DFT results

Task: estimate the PBE result for ordered Mg0.25Zn0.75O (P-43m).
Answer: lattice constant a 4.615 Å

Q: What does PBEsol give for Mg3ZnF8 (Immm)?
A: The volume is 11.1 Å³/atom.

Q: What does r2SCAN give for WMo3S8 (Pmm2)?
A: The hole mass (harmonic mean over directions) is 0.731 m_e.

Q: What does rev-vdW-DF2 give for Co substituting for In (next to 1 Al and 3 Te) in InAlSeTe (P3m1) (1 in 8) (remark: doubtful)?
A: The net spin moment of the cell is 0.223 μB and the largest spin moment on one atom is 0.253 μB.